Simulation summary

- Rb2SrSn2Se4 (rubidium strontium tin selenide) (C2/m, No. 12), (010)-oriented surface, 8.4 Å thick film: HISS electron affinity 2.5 eV
- La2ZnVO6 (lanthanum zinc vanadium oxide) (R-3, No. 148), neutral antisite vanadium on the La sublattice, 30-atom supercell, elemental reference states: AM05 (remark: doubtful: it includes the strain energy of another functional's geometry) formation energy 4.8 eV
- Ta3Ti2V2C7 (tantalum titanium vanadium carbide) (R-3m, No. 166), F at the C position (next to 6 Ta), doped with 14.3% fluorine: PBEsol density of states within about 0.4 eV of the Fermi level 0.423 states/eV per atom
- Cs2AgVS4 (Fddd), (010) surface, 17.4 Å film: N12 ionization potential 4.3 eV
- Cs2TaVCl12 (cesium tantalum vanadium chloride) (P2/m, No. 10): PBEsol (remark: doubtful) mean electron effective mass 2.47 electron masses
- Y6Sb5Se (C2/m, No. 12), (010)-oriented surface, 19.2 Å thick film: HSE06 (remark: doubtful: it includes the strain energy of another functional's geometry) surface energy 1.2 J/m²
- CuGeAsSe (R3m), (11-20) surface, 5.9 Å film: r2SCAN+SOC (remark: doubtful) density of states within about 0.2 eV of the Fermi level 0.457 states/eV per atom
- W-Ir compound WIr3 (Pm-3m, No. 221), (111)-oriented surface, 8.9 Å thick film: r2SCAN+rVV10 density of states within about 0.2 eV of the Fermi level 0.613 states/eV per atom
- La3BiSe2 (lanthanum bismuth selenide) (P-3m1, No. 164), (10-10)-oriented surface, 11.4 Å thick film: r2SCAN calculated band gap 0.0 eV
- Ni9Pb2Ge (P-3m1): HSE06 (remark: doubtful: it includes the strain energy of another functional's geometry) energy of mixing from Ni3Ge and Ni3Pb in the Pm-3m structure 26.79 meV/atom
- KAuO2 (potassium gold oxide) (Cmcm, No. 63), (100)-oriented surface, 4.3 Å thick film: PBEsol electron affinity 1.9 eV
- Sr-Ni-In compound SrNi2In2, (001)-oriented film, thickness: approx. 10 Å, indexing: ordered cell, substitution: Tl for outermost In: r2SCAN (remark: doubtful) density of states within about 0.2 eV of the Fermi level 0.646 states/eV per atom
- LiLaGe2 (lithium lanthanum germanide) (Pnma, No. 62), (001)-oriented surface, 5.4 Å thick film: HSE06 (remark: doubtful: this k-mesh is coarse for a metal) ionization potential 3.3 eV
- ScZrGe4 (scandium zirconium germanide) (Amm2, No. 38): PBEsol density of states within about 0.2 eV of the Fermi level 0.289 states/eV per atom
- ordered BaSe0.5Te0.5 (Pmmn, No. 59), (010)-oriented surface, 16.9 Å thick film: HSE06 electron affinity 2.3 eV
- Pt2AgSe4 (platinum silver selenide) (I41/amd, No. 141), S at the Se position, 1 of 16 replaced: SOGGA density of states within about 0.4 eV of the Fermi level 0.446 states/eV per atom
- BeCdZn2S4 (beryllium cadmium zinc sulfide) (Cm, No. 8): HSE06 calculated widest gap near the Fermi level 3.183 eV, calculated gap between filled and empty levels 3.183 eV
- InGa5AlP7 (Imm2), B substituting for Ga (site 3 of 5), 1 in 10: PBEsol calculated widest gap near the Fermi level 1.082 eV, calculated gap between filled and empty levels 1.082 eV
- BaScIrO6 (barium scandium iridium oxide) (P312, No. 149), neutral interstitial H, 27-atom supercell, elemental reference states: PBEsol (remark: doubtful: the cell isn't fully relaxed) formation energy -1.6 eV
- HfTi2C2N (P3m1, No. 156), neutral C monovacancy (next to 6 Ti), 54-atom supercell, elemental reference states: rev-vdW-DF2 (remark: doubtful: it includes the strain energy of another functional's geometry) formation energy 1.3 eV
- Ti6PtGe2 (titanium platinum germanide) (P-62m, No. 189), (10-10)-oriented surface, 12.4 Å thick film: r2SCAN+SOC work function 4.1 eV
- BeCdPb2As4 (beryllium cadmium lead arsenide) (I-42m, No. 121): MACE-MPA-0 (machine-learned potential) bulk modulus 54 GPa
- Pt-Ni-Sn compound Pt2Ni3Sn4 (P3m1, No. 156), (11-20)-oriented surface, 6.2 Å thick film: PBEsol surface energy 1.3 J/m²
- Cd5ZnS6 (cadmium zinc sulfide) (Pm, No. 6), neutral Cd monovacancy (site 4 of 5), calculated in a cell of 24 atoms: PBEsol calculated widest gap near the Fermi level 1.234 eV, calculated gap between filled and empty levels 0.000 eV